Calculated properties

r²SCAN+rVV10 gives HfMnCu2S4 in I-42m ((010)-plane biaxial strain: -1%) a mean electron effective mass of 0.95 electron masses.
HSE06+D3 predicts that C6H3Br3 in C2/c (remark: doubtful) has a mean electron effective mass of 1.11 electron masses.
LDA predicts that 2H-tungsten(IV) telluride in P6_3/mmc has a mean electron effective mass of 0.37 electron masses.
MS2 gives Sr3WO6 in C2/m (-1% biaxial strain in the (010) plane) a mean electron effective mass of 0.95 electron masses.
r2SCAN predicts that CsVCl6 in F-43m (remark: doubtful) has a mean electron effective mass of 2.78 electron masses.
SCAN+rVV10 gives a two-dimensional structure of Sn4Se3Te (under an in-plane biaxial strain of +1.5%) a mean electron effective mass of 0.18 electron masses.
GLLB-SC predicts that beta-zinc pyrovanadate in C2/m ([010]–[100] shear strain: +5.4%) (remark: doubtful: the cells may differ in a second way, such as a distortion that only some of them made, so their differences needn't come from the stated change) has a mean electron effective mass of 2.34 electron masses.
r2SCAN predicts that Mg4CaBaAs4 in Cmmm has a mean electron effective mass of 0.29 electron masses.